DFT results

Compound, Symmetry, Case, Method, Remark, Substitution energy [eV]
SiN2, Pa-3, "Cu substituting for Si, 1 in 8", LAK, doubtful: it includes the strain energy of another functional's geometry, 5.26
In₇P₂Sb₅, P1, "substitutional S on the Sb site (S_{Sb}) (site 5 of 5), 1/10 substitution", r²SCAN, doubtful, -0.22
MnFe8Pt3, P2/m, "Au substituting for Pt (next to 11 Fe and 1 Mn), 1 in 6", MACE-MPA-0 (machine-learned potential), not the ground state, 0.89
PdGeS, Pca2₁, "substitutional As on the Ge site (As_{Ge}), 1/8 substitution", r²SCAN, -, 0.31
Ga₄Al₄P₇As, Cm, "substitutional C on the P site (C_{P}) (site 6 of 7), 1/21 substitution", r²SCAN+SOC, doubtful: it includes the strain energy of another functional's geometry, 2.54
HfZrTaSi₆, P2, "substitutional Pb on the Ta site (Pb_{Ta}), 1/4 substitution", r²SCAN+SOC, doubtful: it includes the strain energy of another functional's geometry, 4.90
Rb₂VAs₂, Ibam, "substitutional Ta on the vanadium site (Ta_{V}), 1/6 substitution", r²SCAN, -, 0.09
ordered In₃Se₁.₅S₂.₅, R3m, "substitutional P on the S site (P_{S}) (site 1 of 3), 1/10 substitution", r²SCAN+D4+SOC, doubtful: it includes the strain energy of another functional's geometry, 0.20
TaSi₂C₃, Cm, "substitutional W on the Ta site (W_{Ta}) (site 2 of 2), 1/6 substitution", r²SCAN, -, 1.13
LiLa₂FeO₆, R3̄, "substitutional Se on the Fe site (Se_{Fe}), 1/4 substitution", PBEsol, not the ground state, 1.14
CrRh3, Pm-3m, "Cu substituting for Cr, 1 in 8", HSE06, doubtful, 0.89
ScAg₃As₂O₈, C2/m, "substitutional S on the O site (S_{O}) (site 1 of 3), 1/16 substitution", HSE06, -, 2.77
CaSiO₃-walstromite, -, "substitutional In on the Ca site (In_{Ca}) (site 3 of 3), 1/6 substitution", BLYP, doubtful: it includes the strain energy of another functional's geometry, 5.61
delta′-Ti₂N, -, "substitutional La on the Ti site (La_{Ti}), 1/20 substitution", LDA, doubtful: it includes the strain energy of another functional's geometry, 3.62
ZnAs₂, P2₁/c, "substitutional Au on the Zn site (Au_{Zn}) (site 1 of 2), 1/16 substitution", r²SCAN+D3(BJ)+SOC, doubtful: it includes the strain energy of another functional's geometry, 1.12
Sr₃Au₂Al₇, C2/m, "substitutional In on the Al site (In_{Al}) (7-fold site), 1/21 substitution", r²SCAN, -, -0.02